SnPb₆Te₇ (space group R3̄, No. 148), Cl incorporated on the Te sublattice (Cl_{Te}) (next to 5 Pb and 1 Sn), 1 in 14; HSE06 hybrid DFT (remark: doubtful: the cells may differ in a second way, such as a distortion that only some of them made, so their differences needn't come from the stated change); calculated maximum gap around the Fermi energy: 1.046 eV
Ca2AuGe2 (space group C2/m); DFT (PBEsol); incompressibility: 64 GPa
Ca₃SeC₃ (space group P6̄m2, No. 187), (112̄0)-oriented surface, 4.0 Å film; r2SCAN meta-GGA; surface energy per unit area: 0.7 J/m2
BaSnNb2O8 (space group C2/m), (100) surface, 9.0 Å film; HISS+SOC; electron affinity (EA): 4.1 eV
ScSe2, sheet; HISS; ionisation energy: 7.1 eV
scandium tantalate (space group Cmmm, No. 65); evGW@r²SCAN; calculated band gap Eg: 4.8 eV
ZnCuF₅ (space group C2/c, No. 15), Cl incorporated on the F sublattice (Cl_{F}) (site 1 of 3), 1 in 20; r2SCAN meta-GGA (remark: not the ground state); calculated maximum gap around the Fermi energy: 3.613 eV; calculated gap between the highest occupied and lowest unoccupied levels: 0.207 eV
In3Ga3PAs5 (space group Pm), Sn substituting for In (next to 2 As and 2 P), 1 in 6; r2SCAN meta-GGA; unit-cell parameter a: 5.885 Å; lattice parameter b: 4.156 Å; cell parameter along the c axis: 12.46 Å; average nearest-neighbor distance at the 4-coordinate dopant site: 2.640 Å; relative change in mean atomic volume: 1.413 %